Calculated properties

SevenNet-l3i5 (machine-learned potential) gives a (010) slab of As2CrFe (Pmc2_1) (t_film = 12.1 Å) an E_surf of 1.75 J/m². WC gives C49 HfSi2 (Cmcm) a density of states within about 0.4 eV of the Fermi energy of 0.245 states/eV per atom. PBE+D3(BJ) predicts that ordered SnS0.5Se1.5 (Pm) has a lattice constant a of 5.962 Å, a cell parameter along the b axis of 3.800 Å and a lattice constant c of 6.572 Å. PBE predicts that a 2D form of HfS6Sn2 (C2/m) (1-layer slab) has a valence band maximum below the vacuum level of 6.86 eV. r2SCAN predicts that Al_Zn (site 1 of 2) in O3Pb2Zn (P4mm) (1 in every 4 substituted) (remark: doubtful) has a cell spin magnetic moment of 0.982 μ_B and a largest local magnetic moment (spin contribution) of 0.048 μ_B. Measurements on Ga0.8Al0.2Sb (alloy, F-43m) find a band gap of 0.94 eV (300 K, cast ingot, p-type 8.6e17 to 2.8e18 cm-3, optical). PBE0 gives a (11-20) slab of ordered Ga0.8Al0.2Sb (R3m) (t_film = 6.5 Å) (remark: doubtful: the step to a band edge, which was taken from another method's bands, may not hold here) a calculated bandgap of 1.04 eV. PBEsol predicts that AgCuTi2 (P4mm) has a cell volume per atom of 15.1 Å3/atom. SevenNet-l3i5 (machine-learned potential) predicts that a (100) slab of Se2Zr (Pca2_1) (t_film = 10.0 Å) has an E_surf of 0.66 J/m². PBE gives a (001) slab of FeSi-type GeRu (t_film = 12.2 Å) a mean NN distance of 2.474 Å, a vertical distance between the film's topmost and bottommost nuclei of 10.62 Å and a minimum atomic pair distance r_min of 2.458 Å. PBE predicts that a (10-10) slab of OZn (t_film = 11.4 Å) has an E_surf of 0.85 J/m². r2SCAN+D3(BJ) gives a 2D form of Cd2ClP (P3m1) (1-layer slab) (remark: doubtful) a valence band maximum below the vacuum level of 4.40 eV. HSE06 gives the (11-20) surface of LuF3 (P-3m1) (5.8 Å film) a calculated bandgap of 8.41 eV. PBEsol gives ZrGeSi4N8 (C2/m) a theoretical density of 4.846 g/cm³, a mean NN distance of 1.850 Å, a lattice constant a of 9.872 Å, a cell parameter along the b axis of 5.734 Å, a lattice constant c of 5.735 Å and a β angle of the conventional unit cell of 125.0 °. PBE0@PBE gives Ca3BN3 (P4/mmm) a calculated minimum direct band gap of 2.262 eV. r2SCAN gives a (110) slab of TaW (Cmme) (t_film = 5.2 Å) a density of states within about 0.2 eV of the Fermi energy of 1.129 states/eV per atom. EAM (force field) predicts that Al3Co (Pm-3m) has a G_VRH of 45.98 GPa, an E_VRH of 119.8 GPa, a highest Gamma-point phonon wavenumber of the calculated cell of 309.2 cm^-1, a ΔH_mix from the Fm-3m end members Al and Co of -13.18 meV/atom, a polycrystalline Poisson's ratio ν (Hill average) of 0.303 and a longitudinal sound velocity v_l (polycrystalline) of 6.522 km s⁻¹.